Compound, Case, Method, Remark, Result
Al-terminated D023-ZrAl3(110) covered by a CH3C adlayer, 1.47 nm² surface supercell, r2SCAN+rVV10//rev-vdW-DF2, "not checked against measurements; may be too high, as it was run without spin", "integral formation energy per adsorbate at 0.7 nm⁻², CH4(g)/H2(g) references 2.14 eV; integral formation energy per adsorbate at 2.7 nm⁻², CH4(g)/H2(g) references 2.32 eV; integral formation energy per adsorbate at 4.1 nm⁻², CH4(g)/H2(g) references 2.35 eV; integral formation energy per adsorbate at 5.4 nm⁻², CH4(g)/H2(g) references 2.40 eV; integral formation energy per adsorbate at 6.8 nm⁻², CH4(g)/H2(g) references 2.45 eV"
atomic P adlayer on Al-terminated NiAl(100), 1.0 nm² surface supercell, optB88-vdW//rev-vdW-DF2, not checked against measurements, "integral formation energy per adsorbate at 1.0 nm⁻², PH3(g)/H2(g) references -2.00 eV; integral formation energy per adsorbate at 4.0 nm⁻², PH3(g)/H2(g) references -1.70 eV; integral formation energy per adsorbate at 6.0 nm⁻², PH3(g)/H2(g) references -1.35 eV; integral formation energy per adsorbate at 10.0 nm⁻², PH3(g)/H2(g) references -0.93 eV; integral formation energy per adsorbate at 12.1 nm⁻², PH3(g)/H2(g) references -0.80 eV; integral formation energy per adsorbate at 13.1 nm⁻², PH3(g)/H2(g) references -0.70 eV"